DFT results

At the r2SCAN meta-GGA level, the (110) facet of YZn₂Ge₂ (Cmcm) (d_slab = 7.8 Å) shows a mean distance to the nearest neighbour of 2.627 Å, a distance between the film's outermost nuclei of 7.301 Å and a shortest distance between two atoms of 2.486 Å.
According to r2SCAN meta-GGA, neutral antisite P on the Ga sublattice (P_Ga) (site 1 of 3) in In₄Ga₃P₃As₄ (Cm) (periodic cell with 42 atoms) has a net spin moment of the cell of 0.000 μB and a largest spin moment on one atom of 0.000 μB.
According to optPBE-vdW, Zn substituting for Mg (Zn_Mg) in MgLaNi₂P₂ (P3̄m1) (on 1 of 4 sublattice sites) (remark: doubtful: it includes the strain energy of another functional's geometry) has a substitution energy of 0.97 eV.
At the PET-OMat-S (machine-learned potential) level, Hf₃TaMn₄ (P4/mmm) (remark: without LO-TO splitting) shows a highest zone-center phonon frequency of 242 cm⁻¹.
According to DFT-LDA, Sn substituting for Ga (Sn_Ga) in Mg₂AgGaTe₄ (I4̄2m) (on 1 of 4 sublattice sites) (remark: doubtful: it includes the strain energy of another functional's geometry) has a substitution energy of 0.99 eV.
According to GGA-PBEsol, Ba₃LaO₄ (I4/mmm) has an elastic constant C33 of 147.0 GPa, an elastic constant C44 of 37.31 GPa, a Poisson's ratio (Hill average) of 0.301, a longitudinal speed of sound in a polycrystal of 4.665 km/s, a transverse speed of sound in a polycrystal of 2.489 km/s and an elastic Debye temperature of 307.9 K.
At the SOGGA level, the (100) facet of Cs₃PtO₄ (I4/mmm) (d_slab = 6.7 Å) (remark: doubtful: it includes the strain energy of another functional's geometry) shows a surface energy of 0.34 J/m².
According to r2SCAN meta-GGA, the (112̄0) facet of Mg₂LaZn₂Sn₂ (R3̄m) (d_slab = 11.7 Å) (remark: doubtful) has a density of states within about 0.2 eV of the Fermi level of 0.386 states/eV per atom.
According to r2SCAN meta-GGA, Rh substituting for Ti (Rh_Ti) in Ti₃Ni₄ (R3̄) (on 1 of 12 sublattice sites) has a lattice constant a of 11.17 Å, a lattice constant c of 5.018 Å, a mean distance from the doped site to its 10 nearest neighbours of 2.623 Å and a change in volume per atom of -1.010 %.
At the PET-OMat-S+D3(BJ) (machine-learned potential) level, KGaSe₂ (C2/c) shows a bulk modulus of 20 GPa.
According to r2SCAN meta-GGA, Mg substituting for Cd (Mg_Cd) (site 2 of 2) in Cd₂HgSe₃ (R3) (on 1 of 8 sublattice sites) has a calculated widest gap near the Fermi level of 0.597 eV and a calculated gap between filled and empty levels of 0.597 eV.
At the HSE06 hybrid DFT level, a slab cut parallel to the (100) plane of BaGa₃Al (~11 Å thick, outermost Al replaced by In) shows a calculated band gap of 0.00 eV.
At the DFT-LDA level, Zn₃Ga₂Sn₃N₈ (P4̄) shows an elastic constant C13 of 133.3 GPa, an elastic constant C33 of 227.1 GPa, an elastic constant C44 of 117.9 GPa and a Poisson's ratio (Hill average) of 0.289.
At the GGA-PBEsol level, vanadium substituting for Hf in Hf₂Pt₉Sb (P4/mmm) (on 1 of 4 sublattice sites) shows a density of states within about 0.4 eV of the Fermi level of 0.579 states/eV per atom, a spin polarisation near the Fermi level of 25.74 %, a net spin moment of the cell of 1.862 μB and a largest spin moment on one atom of 1.533 μB.
At the HSE06 hybrid DFT level, the (001) facet of Au₃InSbBi (P2₁/m) (d_slab = 8.8 Å) shows a work function of 4.38 eV.
According to HSE06 hybrid DFT, the (110) facet of La₄SbSe₂S (Imma) (d_slab = 15.2 Å) (remark: doubtful) has a density of states within about 0.2 eV of the Fermi level of 0.388 states/eV per atom.